First-principles data

phosphorus at a Σ5 coincidence-site-lattice symmetric tilt boundary in fcc Ir, (210) plane and [001] tilt axis, solute coverage 1.21 atoms/nm²
functional: r2SCAN meta-GGA
remark: this method missed its lab check
segregation energy from its most stable site in bulk Ir (negative if bound) (most stable site): -2.19 eV

C54 TiSi2 [Fddd], vacancy-assisted diffusion of substitutional Ge on Si sites, path: the lowest for long-range travel along one line
functional: RPBE
remark: not checked against measurements
migration barrier: 0.72 eV

β-Si3N4, Rh(Si) defect, spin state with total moment 0 μB for defect charge +1 and 1 μB for defect charge 0
functional: HISS
remark: this method missed its lab check
transition level above valence band (+1/0): 1.34 eV
transition level below conduction band (+1/0): 5.29 eV

initially clean w-ZnO(10-10) with 8.9 nm⁻² O exchanged for S, in-plane supercell area: 1.34 nm2
functional: r2SCAN+rVV10
remark: a rebuilt layer, which a real surface needn't reach
mean Bader charge before the modification (lifted surface Zn bonded to 2 S of the added atoms): 1.29 e
mean Bader charge after the modification (lifted surface Zn bonded to 2 S of the added atoms): 1.04 e
mean length of the intact back bonds to O before the modification (lifted surface Zn bonded to 2 S of the added atoms): 1.907 Å
mean length of the intact back bonds to O after the modification (lifted surface Zn bonded to 2 S of the added atoms): 1.843 Å

bimolecular gas-phase insertion step SiCl2 + SiCl4 → Si2Cl6
functional: transition-state theory with Eckart tunneling on CCSD(T)//ωB97X-D3(BJ)
remark: the same calculation in ωB97M-V missed its lab check on rates; may be far slower at low pressure
log10 of the rate constant in cm³ molecule⁻¹ s⁻¹ (100 °C, high-pressure limit): -23.5
log10 of the rate constant in cm³ molecule⁻¹ s⁻¹ (200 °C, high-pressure limit): -21.6
log10 of the rate constant in cm³ molecule⁻¹ s⁻¹ (300 °C, high-pressure limit): -20.4
log10 of the rate constant in cm³ molecule⁻¹ s⁻¹ (400 °C, high-pressure limit): -19.5

the reaction BCl2* → BCl* + Cl* on Ru(0001)
functional: harmonic transition-state theory on r2SCAN+rVV10//rev-vdW-DF2
remark: the same calculation in rev-vdW-DF2 missed its lab check on barriers
log10 of the forward rate constant in s⁻¹ (200 °C): 12.2
log10 of the forward rate constant in s⁻¹ (300 °C): 12.2
log10 of the forward rate constant in s⁻¹ (400 °C): 12.3
log10 of the backward rate constant in s⁻¹ (300 °C, per site at unit coverages): 2.6

reaction SiHI2(g) + e⁻ → SiI2⁻(g) + H(g)
functional: r2SCAN-D4//ωB97X-D3(BJ)
remark: not checked against measurements
thermochemical threshold energy at 0 K: 0.37 eV

nitrogen vacancy (V_N) in the vicinity of the Al2O3/GaN(0001) interface, 4.1 Å into GaN from interface 1, Ga-face GaN (0001) / Al2O3, 4-fold Ga coordination
functional: HSE06 hybrid DFT
remark: one site in one model; a metastable level; this method missed its lab check
transition level above valence band of amorphous Al2O3 (+2/+1): 0.84 eV
transition level below conduction band of amorphous Al2O3 (+2/+1): 4.60 eV

wurtzite AlN [P63mc], O on N's site next to a vacancy of Al, charge -1, spin 1/2, about C1 symmetry, nucleus: Al with 4 N at 1.86 to 1.89 Å, 1.86 Å from the atom with the most spin
functional: HSE06 hybrid DFT
remark: the isotropic part lacks core polarization
principal ²⁷Al hyperfine value (smallest in size): -26.6 MHz
principal ²⁷Al hyperfine value (middle in size): -30.4 MHz
principal ²⁷Al hyperfine value (largest in size): -31.3 MHz

reaction Al(CH3CH(CH2)CH3)2(iPr-amd)* → Al(CH3CH(CH2)CH3)(iPr-amd)* + CH3CH(CH2)CH3* on Al/Ni-terminated NiAl(110), iPr-amd: N,N'-diisopropylacetamidinate
functional: harmonic transition-state theory on r2SCAN+rVV10//rev-vdW-DF2
remark: the same calculation in rev-vdW-DF2 missed its lab check on barriers
log10 of the forward rate constant in s⁻¹ (200 °C): 1.2
log10 of the forward rate constant in s⁻¹ (300 °C): 3.0
log10 of the forward rate constant in s⁻¹ (400 °C): 4.3
log10 of the backward rate constant in s⁻¹ (300 °C, per site at unit coverages): -1.2
log10 of the reaction probability per collision from the gas (300 °C): -6.0

clean Rh(111), F atom (bonded to Ti) of intact adsorbed TiF4, adsorbed at a surface density of 1.01 × 10¹⁴ per cm²
functional: r2SCAN ΔSCF on r2SCAN+rVV10 geometries
remark: its lab check passed, but had no case like this
core-level F 1s binding energy (from the Fermi level, calibrated to one measured line): 683.79 eV

a-InGaO (In:Ga = 1:5), Ga atom (neighbours O at 1.83, 1.83 and 1.85 Å; nearest metal Ga at 2.84 Å; 1.91 Å from the defect) with the most spin in its sphere at an O vacancy (charge +1; the missing O was bonded to 4 Ga; nearest metals Ga at 1.9 Å, Ga at 2.2 Å, Ga at 2.3 Å, Ga at 2.4 Å and Ga at 3.5 Å)
functional: LAK on r2SCAN geometries
remark: a learned potential made the glass; it may ionize in a larger cell; this form is never the stable one in HSE06
net s spin on the atom (in its PAW sphere): 0.100 electrons
net p spin on the atom (in its PAW sphere): 0.092 electrons
net d spin on the atom (in its PAW sphere): 0.010 electrons

substitutional Al at the Si site in an amorphous SiO2 stack between W(110) electrodes with 1.8 extra O/nm², N = 8.8×10¹³ cm⁻², a-SiO2 site coordinated to 4 O, 3.0 Å from the electrode's outermost plane at interface 1
functional: HSE06 hybrid DFT
remark: one site in one model; includes another atom's leaving its site
number of Bader electrons that the electrode gains from the defect: -0.49
Bader charge of the Al atom: 2.58 e

the intermediate in the aqueous cleavage of the Ti-N bond of Ti(OOH)(OH)2-NHTi(OH)3 (a cluster model of titanium nitride in peroxide) by HF with H3O⁺, 3 further explicit waters, etchant at 1 mol/L, its parts already together, a path on which the metal first binds the new group; at this point: with the bond whole and a new group other than water on the metal
functional: ωB97M-V/SMD//B3LYP-D4
Ti-N Wiberg bond order (bond to the leaving group): 0.37
intrinsic atomic orbital charge on the central Ti: 1.50 e
intrinsic atomic orbital charge on the leaving N: -0.92 e
Ti-F Wiberg bond order (new bond): 0.72

amorphous InGaZnO_x (In/Ga/Zn molar ratio 1/3/2), In atom (with a share of the trapped electrons; neighbours O at 2.11, 2.19 and 2.33 Å; nearest metal Ga at 2.99 Å; 2.05 Å from the defect) at an O vacancy holding one H (charge -1; as H on metal; the missing O was bonded to 2 In and 1 Ga; nearest metals Ga at 1.8 Å, In at 1.8 Å, In at 2.0 Å, Ga at 3.2 Å and Ga at 3.2 Å)
functional: r2SCAN meta-GGA
remark: not checked against measurements; a learned potential made the glass; it may ionize in a larger cell; metals trap two of the electrons, and in HSE06 such forms are almost never as stable as charge +1; without the cell's charged background, about 0.2 eV higher per unit of positive charge; with the core hole its sign may differ
initial-state In 1s binding-energy shift (relative to its element's mean in the defect-free film): -0.26 eV
initial-state In 1s binding-energy shift (relative to the same atom without the defect): -0.46 eV

amorphous In-Ga-Zn oxide (In:Ga:Zn = 2:1:1), O atom (bonded to 3 In and 1 Ga; 3.55 Å from the defect) at interstitial H (charge -1; as H on metal; nearest metals In at 1.8 Å, In at 2.3 Å, Zn at 2.4 Å, Zn at 3.0 Å and Zn at 3.1 Å)
functional: LAK on r2SCAN geometries
remark: such values missed their lab check; a learned potential made the glass; usually not the lowest form at this charge
quadrupole coupling C_Q of ¹⁷O: 3.06 MHz

diamond-cubic Ge [Fd-3m], S on Ge's site, net spin 1 μB at charge +1 and 0 μB at charge 0
functional: HSE06 hybrid DFT
remark: it has rearranged away from the named sites; from an extrapolated curve; such values missed their lab check
relaxation energy (charge +1, from the geometry of charge 0): 0.64 eV

chlorinated monoclinic HfO2(-111), with 9.2 Cl per nm², reaction Hf(OCH3)* + 3 Cl* → Hf vacancy + HfCl3(OCH3)(g) at a top Hf atom (originally bonded to 4 O and 3 Cl), 1.31 nm² cell
functional: HSE06-D3(BJ)//r2SCAN+rVV10
remark: not checked against measurements; includes the strain of a crowded layer; may include a rearrangement of the surface
desorption energy of the etch product: 2.36 eV

gaseous MoS2⁻, anion of: molybdenum disulfide
functional: ωB97M-V//ωB97X-D3(BJ)
ground-state spin multiplicity: 4

surface reaction HCO(ads) → CO(ads) + H(ads) on the Mo/N-terminated (001) plane of β-Mo2N
functional: harmonic transition-state theory on RPBE//rev-vdW-DF2
log10 of the forward rate constant in s⁻¹ (200 °C): 10.5
log10 of the forward rate constant in s⁻¹ (300 °C): 11.0
log10 of the forward rate constant in s⁻¹ (400 °C): 11.4
log10 of the backward rate constant in s⁻¹ (300 °C, per site at unit coverages): 7.1

CoCp(CO)2 adsorbed on dried amorphous SiO2, with strained, exposed Si and 1.4 free OH per nm², coverage 0.69 per nm², intact
functional: r2SCAN+rVV10
remark: one small patch, and a learned potential made the glass; the surface is metastable, as it has a lower form; at best metastable, as a reacted form is lower in r2SCAN+rVV10
net Bader charge on the adsorbate: 0.28 e
vacuum level shift on adsorption: -1.06 eV

metal-ferroelectric-metal stack of (001)-oriented P4mm PbTiO3 and Pt(001) electrodes at zero bias, 17 cation planes thick, ending in PbO, fcc Pt strained to fit the film, abrupt single-domain model, with Sr in place of all the outermost cations at its top interface, polarized toward the top interface
functional: r2SCAN+rVV10
remark: not checked against measurements; carriers spilled into the film in r2SCAN+rVV10, so barriers and fields reflect a pinned band edge, not the interface
out-of-plane polarization in the film's middle as a share of the bulk's: 72 %

pristine (100) surface of TiN, reaction [C6H4N3]* + MoO2Cl2 → Cl* + [C6H4N3]MoO2Cl* at a full inhibitor layer of benzotriazole (bound by benzotriazole → C6H4N3* + ½ H2; 5.0 per nm²), less one molecule per cell,, 1.78 nm² surface unit cell, gas-phase pressure of 10 Pa
functional: transition-state theory on rev-vdW-DF2//r2SCAN+rVV10
remark: not checked against measurements; an unconfirmed saddle; its electronic state is in doubt; the product can fall back, so it assumes a further step that takes 1 s; with estimated vibrations
log10 of the net rate per site in s⁻¹, ignoring competing reactions (250 °C): -17.4
log10 of the net rate per site in s⁻¹, ignoring competing reactions (400 °C): -16.9
log10 of the net rate per site in s⁻¹, ignoring competing reactions (550 °C): -16.6

amorphous InGaZnO_x (In/Ga/Zn molar ratio 1/2/1), O atom (bonded to 3 Ga; 3.13 Å from the defect) at an O vacancy (charge 0; the missing O was bonded to 2 Ga and 1 Zn; nearest metals Zn at 1.6 Å, Ga at 1.6 Å, Ga at 1.6 Å, Ga at 3.1 Å and Ga at 3.3 Å)
functional: r2SCAN meta-GGA
remark: not checked against measurements; a learned potential made the glass; with the core hole its sign may differ
initial-state O 1s binding-energy shift (relative to its element's mean in the defect-free film): 0.03 eV
initial-state O 1s binding-energy shift (relative to the same atom without the defect): -0.19 eV

gaseous PBr2, name: phosphorus dibromide
functional: binary-encounter-Bethe (BEB) theory on Hartree-Fock orbitals with an ωB97M-V threshold
remark: not checked against measurements
electron-impact ionization rate coefficient (Maxwellian electrons, kT = 2 eV): 4.3e-16 m³/s
electron-impact ionization rate coefficient (Maxwellian electrons, kT = 3 eV): 3.2e-15 m³/s
electron-impact ionization rate coefficient (Maxwellian electrons, kT = 5 eV): 1.9e-14 m³/s
electron-impact ionization rate coefficient (Maxwellian electrons, kT = 10 eV): 9.1e-14 m³/s

reaction SiHCl3(g) + e⁻ → SiHCl2(g) + Cl⁻(g)
functional: r2SCAN-D4//ωB97X-D3(BJ)
remark: not checked against measurements
thermochemical threshold energy at 0 K: 1.03 eV

Cp-covered Co/Si-terminated CoSi2(110), periodic surface cell of 1.21 square nanometres
functional: optB88-vdW//rev-vdW-DF2
remark: not checked against measurements
mean formation energy per adsorbate (0.8 per nm², against CH4(g) and H2(g)): 4.90 eV
mean formation energy per adsorbate (1.6 per nm², against CH4(g) and H2(g)): 5.16 eV
mean formation energy per adsorbate (2.5 per nm², against CH4(g) and H2(g)): 5.21 eV
mean formation energy per adsorbate (3.3 per nm², against CH4(g) and H2(g)): 5.30 eV
mean formation energy per adsorbate (4.1 per nm², against CH4(g) and H2(g)): 5.64 eV

aqueous SiHF2-GeH3 + HF2⁻ reaction (Si–Ge cleavage, SiGe cluster model), with 3 extra explicit water molecules and 1 M etchant, via an associative route
functional: r2SCAN-D4/SMD//B3LYP-D4
remark: this method missed its lab check
Gibbs energy of the reactant complex relative to the separated reactants (25 °C): 27.4 kJ/mol
Gibbs energy of the first intermediate relative to the separated reactants (adduct, 25 °C): -8.2 kJ/mol
Gibbs energy of the second transition state relative to the separated reactants (Si-F forms and H transfer, 25 °C): 18.2 kJ/mol
Gibbs energy of the second intermediate relative to the separated reactants (adduct, 25 °C): 11.1 kJ/mol
Gibbs energy of the third transition state relative to the separated reactants (Si-Ge breaks, 25 °C): 23.8 kJ/mol
Gibbs energy of the third intermediate relative to the separated reactants (with the bond broken and a new group on the center, 25 °C): -18.7 kJ/mol

initially unpassivated silver (100) surface with bromine adsorbed to an areal density of 9.0 atoms/nm², in-plane supercell area: 1.33 nm2
functional: r2SCAN+rVV10
remark: a rebuilt layer, which a real surface needn't reach
mean Bader charge before the modification (lifted surface Ag bonded to 4 Br of the added atoms): -0.02 e
mean Bader charge after the modification (lifted surface Ag bonded to 4 Br of the added atoms): 0.47 e
mean length of the intact back bonds to Ag before the modification (lifted surface Ag bonded to 4 Br of the added atoms): 2.883 Å
mean length of the intact back bonds to Ag after the modification (lifted surface Ag bonded to 4 Br of the added atoms): 2.916 Å

RuSi [Pm-3m], C migration by the interstitial mechanism
functional: RPBE on rescaled r2SCAN geometries
remark: not checked against measurements
migration barrier for diffusion in three dimensions (without zero-point energy): 1.42 eV
migration barrier for diffusion in three dimensions (with zero-point energy from r2SCAN): 1.39 eV

AlRh [Pm-3m], free-standing (110) slab, 0.63 nm thick,, 3 layers of atoms, upper face decorated with ordered nitrogen adatoms at an areal density of 8 nm⁻²
functional: RPBE on rescaled r2SCAN geometries
remark: functionals differ widely on its moments
density of states at the Fermi level (per atom of the conductor): 0.681 states/(eV atom)

isolated neutral Co–Zn diatomic system, lowest electronic state found, interaction energy divided by the bare nuclear Coulomb repulsion
functional: scalar-relativistic r2SCAN
remark: not checked against measurements
screening function (0.25 Å apart): 0.183
screening function (0.3 Å apart): 0.142
screening function (0.35 Å apart): 0.114
screening function (0.4 Å apart): 0.0886
screening function (0.45 Å apart): 0.0682
screening function (0.5 Å apart): 0.0533